Q: What does PBEsol+DMFT give for neutral V_H in Zn-kapellasite (H6Cu3ZnO6Cl2) (supercell size: 36 atoms)?
A: The largest persistent d-electron local moment in the paramagnet is 0.896 μB and the largest unscreened (instantaneous) d-shell local moment is 0.954 μB.